Calculated properties

gaseous bis(tert-butylimido)bis(dimethylamido)molybdenum (Mo(NtBu)2(NMe2)2), C atom (bonded to 3 H and C; one of 6 alike), free gas-phase molecule / RPBE ΔSCF on r²SCAN+rVV10 geometries (remark: its lab check passed, but lacked some of these elements) / core-level C 1s binding energy (from the vacuum level, calibrated to one measured line) 289.84 eV / core-level C 1s binding-energy shift (relative to C bonded to 4 H in gaseous CH4) -1.00 eV
amorphous In-Ga-Zn-O (In:Ga:Zn = 1:3:2), O atom (bonded to 1 In and 2 Ga; to 2 In and 2 Ga without the defect; 2.89 Å from the defect) at an O vacancy (charge +2; the missing O was bonded to 2 In, 1 Ga and 1 Zn; nearest metals In at 2.1 Å, Ga at 2.2 Å, Zn at 2.5 Å, Zn at 3.6 Å and In at 3.6 Å) / HSE06 on r²SCAN geometries (remark: such values missed their lab check; a learned potential made the glass) / quadrupole coupling C_Q of ¹⁷O 6.87 MHz
initially unpassivated iridium (100) surface with hydrogen adsorbed to an areal density of 6.8 atoms/nm², reaction 1/2 H2(g) → H(surface), simulation cell with a 1.18 nm² cross-section parallel to the surface / r²SCAN+rVV10 (remark: this method missed its lab check) / mean reaction energy (from zero up to this coverage) -0.80 eV / mean reaction energy (from 3.4 per nm² up to this coverage) -0.78 eV
amorphous In-Ga-Zn oxide (In:Ga:Zn = 2:2:1), Ga atom (bonded to 5 O at 1.85 to 2.04 Å) (the lower in coupling of 2 such), defect-free, quenched sample 6 / r²SCAN with semicore states (remark: such values missed their lab check; a learned potential made the glass) / quadrupole coupling C_Q of ⁷¹Ga -21.9 MHz
ZrSiO4 glass, reaction Si-O + H2O → Si-OH + H-O of one molecule with one Si-O bond, at a representative 1.58 Å Si–O bond, attacked Si coordinated by 4 O, leaving O by 1 Si and 1 Zr, Si–O–Zr angle 140° / transition-state theory on r²SCAN+rVV10 (remark: not checked against measurements; a learned potential made the glass; other bonds change too; may be several orders of magnitude too high; the search is unsure in glasses with a metal; includes the molecule's move from another atom, where it may react more easily; the attacked bond doesn't fully break; no tunnelling or back reaction) / log10 of the rate constant in s⁻¹ (once the molecule is beside the bond, 25 °C) -20.9
bare Mo(110) surface, reaction AcOH → C2H3O* + O* + H* (in which further bonds part too; AcOH = acetic acid), surface cell area 1.12 nm², p = 10 Pa / transition-state theory on rev-vdW-DF2//r²SCAN+rVV10 (remark: this method missed its lab check on sticking probabilities; the adsorbed molecule has a nearly broken bond) / Arrhenius activation energy of the reaction from the adsorbed state (250 °C) 0.32 eV / log10 of the rate constant of the reaction from the adsorbed state in s⁻¹ (250 °C) 10.1
wurtzite ZnO, Mg-Si pair (Mg(Zn)–Si(Zn)), in the q = +2 charge state / DFT (r2SCAN) / Bader charge of O (one atom 1.0 Å from the defect's centre) -1.54 e / Bader charge of O (one atom 1.9 Å from the defect's centre) -1.50 e / Bader charge of O (mean over 2 atoms 2.5 Å from the defect's centre) -1.35 e / Bader charge of Zn (mean over 2 atoms 2.8 Å from the defect's centre) 1.27 e / Bader charge of O (mean over 2 atoms 2.9 Å from the defect's centre) -1.49 e / Bader charge of Zn (mean over 2 atoms 2.9 Å from the defect's centre) 1.27 e
beta-Si3N4, substitutional Ta impurity at the Si site (Ta(Si)), charge 0, spin 1/2, about Cs symmetry, nucleus: N with 3 Si at 1.74 to 1.76 Å, 3.16 Å from the atom with the most spin / r²SCAN on HSE06 geometries / quadrupole coupling eQVzz/h of ¹⁴N -2.18 MHz / net spin on the atom (in its Voronoi cell) 0.030 electrons
bare Pnma-NiSi(010) (shortest cell edge along b), F atom (in F5W; bonded to W; F-W 1.91 Å; one of 3 alike) of reacted WF6 (split into F5W (on Si) and F (on Si)), surface coverage 0.89 nm⁻² / r²SCAN on r²SCAN+rVV10 geometries (remark: the thin slab distorts; the surface is metastable, as it has a lower form; other products may be lower) / Bader charge of F (ground state) -0.66 e / Bader charge of F (with the core hole, counting its charge) -0.02 e / adsorbate's gain of Bader electrons with the core hole (which overstates the charge transfer) 0.70 / range of the initial-state F 1s shifts over the like atoms (highest less lowest) 0.58 eV
electron-induced cleavage of a free Rh(CO)(NH3) molecule into neutral Rh(CO), the NH3⁺ fragment ion and 2 outgoing electrons / CCSD(T)//ωB97X-D3(BJ) (remark: not checked against measurements) / thermochemical threshold energy at 0 K 11.57 eV
amorphous InGaZnO4 (cooled at 270 K/ps), Zn atom (neighbours O at 1.96, 2.03, 2.05 and 2.07 Å; H at 1.74 Å; nearest metal Zn at 2.74 Å; 1.74 Å from the defect) at interstitial H (charge 0; as H on metal; nearest metals Zn at 1.7 Å, In at 2.1 Å, Ga at 2.7 Å, Zn at 2.8 Å and Ga at 3.0 Å) / HSE06 on r²SCAN geometries (remark: a learned potential made the glass; the structure isn't a minimum in HSE06; this form is never the stable one in HSE06) / net s spin on the atom (in its PAW sphere) -0.005 electrons / net p spin on the atom (in its PAW sphere) 0.004 electrons / net d spin on the atom (in its PAW sphere) 0.055 electrons
polar orthorhombic (Pca21) HfO2 with Lu on 18.8% of the cation sites and compensating vacancies on 4.69% of the O sites, stress-free, one quasi-random Hf26Lu6O61 cell, lowest unconstrained path found for polarization reversal in 32 formula units / DFT (PBEsol) (remark: not checked against measurements; the polar phase is strongly distorted; a more distorted form of the stress-free polar phase is lower) / switching barrier 64.6 meV per formula unit